Simulation summary

| crystal | symmetry | system | experiment | method | enthalpy of formation [eV atom⁻¹] |
|---|---|---|---|---|---|
| Co10Ge3O16 | R-3m, No. 166 | - | - | HSE06 | -1.59 |
| AuSSb | Pnma, No. 62 | - | - | r²SCAN+rVV10 | 0.05 |
| BaSr2RhO5 | Immm | - | - | r2SCAN | -2.38 |
| CuGaNdO5Sr | Cm, No. 8 | - | - | r2SCAN | -2.47 |
| Ca3Ga9Pd2 | Immm, No. 71 | - | - | r2SCAN | -0.60 |
| HoZnIn | P63/mmc | - | - | r2SCAN | -0.53 |
| MgO12S3Sn | R3, No. 146 | spin-paired calculation | - | r²SCANh | -1.74 |
| Fe2O18Se6Sr3 | R-3c, No. 167 | - | - | r²SCAN+U | -1.71 |
| YZrGa3 | Cmcm | - | - | r2SCAN | -0.55 |
| P2SbSe6Tl | P2_1, No. 4 | - | - | r²SCAN+rVV10 | -0.26 |
| GeO4Sn | P-42_1m, No. 113 | - | - | r²SCAN+rVV10 | -1.89 |
| CrW8 | I4/mmm, No. 139 | - | - | r2SCAN | 0.07 |
| Sb4Zr5 | I4/m, No. 87 | - | - | r2SCAN | -0.66 |
| CeNaS2 | R-3m, No. 166 | - | - | r2SCAN | -2.09 |
| BaI4Pb | C2/m, No. 12 | - | - | r²SCAN+rVV10 | -1.35 |
| CuMg2InSe4 | Pmn21 | - | - | HSE06 | -0.99 |
| FeRh2Cd | P4/mmm | - | - | r2SCAN | -0.23 |
| Ce4S4Te3 | C2, No. 5 | - | - | r²SCAN+rVV10 | -1.98 |
| Pb8In15AlO40 | Cm | - | - | r2SCAN | -1.52 |
| Hf3TaN2 | P63/mmc | - | - | r2SCAN | -1.27 |
| Co2Si2Sm | I4/mmm, No. 139 | - | - | PBEsol | -0.86 |
| C32GeNi7O32 | R3, No. 146 | spin-paired calculation | - | r²SCAN+rVV10 | -0.57 |
| Ag2Hf(PO4)2 | P-3 | no spin | - | r²SCANh | -2.31 |
| OPTbZn | R-3m, No. 166 | - | - | HSE06+D3 | -2.07 |
| alpha-GeSe | - | spin-paired calculation | GeSe (Pnma): formation enthalpy -50.3 kJ/mol (298.15 K) | r²SCAN+rVV10 | -0.21 |
| Mg16MnP16Sr7 | Cm, No. 8 | - | - | r²SCANh | -1.09 |
| BTiW | C2/m, No. 12 | - | - | r2SCAN | -0.55 |
| Cd17Hg15O32 | C2/m, No. 12 | spin-paired calculation | - | r²SCANh | -0.84 |
| Ca7O38SrTa12 | R3, No. 146 | - | - | r²SCANh | -3.20 |
| Ir3Mg2Zr | Cmmm, No. 65 | - | - | r2SCAN | -0.69 |
| Ba5Li2Sr4 | Pbam, No. 55 | - | - | r²SCAN+rVV10 | 0.00 |
| Al2GeS | P-4m2, No. 115 | - | - | r2SCAN | -0.48 |